Calculated properties

a half-Heusler LiMgN(110) slab (7.0 Å thick layer) was studied in TASK, where its electron affinity χ equals 1.10 eV.
Within r²SCAN+D3(BJ), an Y2RhSi2(010) slab [C2/m] (8.3 Å thick layer) is found to have an electron work function of 3.78 eV.
In3Ga3PAs5 [R3] was studied in DFT (r2SCAN), where its E_form equals -0.38 eV/atom.
Within hybrid DFT (HSE06), Bi replacing Sn (Bi_Sn) in Ruddlesden–Popper Ba3Sn2O7 (on 1 of 4 sublattice sites) is found to have a calculated energy gap between occupied and unoccupied states of 0.000 eV.
Within BEEF-vdW, a neutral B vacancy (V_B) in Fe4Co3NiB4 [Amm2] (36 atoms/cell) is found to have an electronic density of states near the Fermi level (within about 0.4 eV) of 0.869 states/eV per atom, a spin polarisation near the Fermi level of -40.36 %, a total spin magnetic moment of the cell of 35.15 Bohr magnetons and a max. atomic spin moment m_s of 2.292 Bohr magnetons.
Al8C2S5O3 [P1] was studied in DFT (r2SCAN), where its volume per atom equals 16.2 Å3/atom.
Si replacing As (Si_As) (site 1 of 2) in Al3PAs2 [P63mc] (on 1 of 16 sublattice sites) was studied in DFT (r2SCAN) (remark: doubtful: the moment doesn't fit the electron count, so bands are partly filled on this k-mesh), where its total spin magnetic moment of the cell equals 0.556 Bohr magnetons and its max. atomic spin moment m_s equals 0.133 Bohr magnetons.
Within DFT-PBEsol, CoPt9Sn2 [P4/mmm] (remark: not the ground state) is found to have an electronic density of states near the Fermi level (within about 0.4 eV) of 0.826 states/eV per atom, a spin polarisation near the Fermi level of -33.73 % and a max. atomic spin moment m_s of 2.248 Bohr magnetons.
Nb replacing Ti (Nb_Ti) in AlB2-type TiB2 [P6/mmm] (6.25% Nb doping) was studied in DFT (r2SCAN), where its electronic density of states near the Fermi level (within about 0.4 eV) equals 0.156 states/eV per atom.
Within PET-OMat-S (machine-learned potential), Cs2MgFeH6 [P-3m1] is found to have an E_form of -0.26 eV/atom.
Within r²SCAN+rVV10, an YbNi4As2(001) slab [P42/mnm] (3.7 Å thick layer) (remark: doubtful: it includes the strain energy of another functional's geometry) is found to have a surface formation energy of 1.77 J m-2.
Within MACE-MPA-0 (machine-learned potential), VCr7 [Cmmm] is found to have a volume per atom of 12.0 Å3/atom.